LaPt2Sn2 (space group I4/mmm) was studied in MACE-MPA-0 (machine-learned potential), where its elastic constant C44 equals 19.09 GPa, its Poisson's ratio (Hill average) equals 0.420, its longitudinal speed of sound in a polycrystal equals 3.162 km/s, its transverse speed of sound in a polycrystal equals 1.175 km/s and its elastic Debye temperature equals 138.7 K. Within Stillinger-Weber (force field), Hg5S3Se2 (space group R3m) is found to have an elastic constant C44 of 19.63 GPa, a Poisson's ratio (Hill average) of 0.341, a longitudinal speed of sound in a polycrystal of 3.370 km/s, a transverse speed of sound in a polycrystal of 1.657 km/s and an elastic Debye temperature of 186.3 K. Within AM05, Ti2Ir3Al (space group P4/mmm) is found to have a volume of 14.1 Å³ per atom. Within DFT (LDA), In2Sb2Te3Se3 (space group Pm) (remark: doubtful: it includes the strain energy of another functional's geometry) is found to have an energy of mixing from InSbTe3 and InSbSe3 in the R3m structure of 17.86 meV/atom. Within B3LYP, La4Al3GaO12 (space group P-1) is found to have a calculated band gap of 6.05 eV. Within PET-OMat-S (machine-learned potential), BaAg2Sn3 (space group P6/mmm) is found to have a shear modulus (Hill average) of 19.86 GPa, a Young's modulus (Hill average) of 52.09 GPa, an elastic constant C11 of 72.75 GPa, an elastic constant C12 of 23.77 GPa, an elastic constant C13 of 31.46 GPa and an elastic constant C33 of 102.8 GPa. Within DFT-PBEsol, SrAcGaO4 (space group I4mm) is found to have an elastic constant C13 of 119.7 GPa, an elastic constant C33 of 195.7 GPa, an elastic constant C44 of 76.67 GPa, a Poisson's ratio (Hill average) of 0.300, a longitudinal speed of sound in a polycrystal of 5.502 km/s and a transverse speed of sound in a polycrystal of 2.940 km/s. Mg2Be3S4Se (space group Imm2) was studied in DFT-r2SCAN, where its lowest optical phonon at the zone centre (negative if imaginary) equals 66.34 cm⁻¹, its mean electronic relative permittivity equals 4.593 and its long-wavelength refractive index (mean over directions) equals 2.143.